Relaxed structures from a DFT study of the aqueous cleavage of the In-O bond of In(OH)2(H2O)-OSi(OH)3 (a cluster model of a silicate of In) by water; 3 further explicit waters, hydrolysis

They can include metastable forms and fragments. Learned potentials proposed many of the starting structures.

The products' complex (15 H, 1 In, 11 O and 1 Si atoms, singlet), relaxed in B3LYP-D4 in a continuum of water:
28
pbc="F F F"
O 4.192 -1.874 -1.496
Si 2.818 -1.221 -0.877
O 2.685 -1.65 0.697
O 3.013 0.39 -1.055
O 1.537 -1.775 -1.736
In -0.537 0.55 0.646
O -0.779 -1.107 -0.681
O 0.779 -0.413 1.979
O -2.3 -0.194 1.954
O -0.763 2.358 2.088
O -2.553 -0.101 -2.375
O -2.302 1.609 -0.349
O 0.838 1.694 -0.472
H 4.296 -2.836 -1.463
H 1.963 -1.18 1.233
H -1.036 2.111 2.988
H -1.125 -1.872 -0.197
H 1.144 0.222 2.613
H -2.138 -1.079 2.322
H -3.138 -0.263 1.468
H 0.628 -1.558 -1.357
H 0.074 2.84 2.196
H -1.908 -0.622 -1.81
H -3.374 -0.615 -2.375
H -2.522 1.101 -1.182
H -2.088 2.514 -0.626
H 0.414 2.027 -1.276
H 2.184 0.942 -0.857
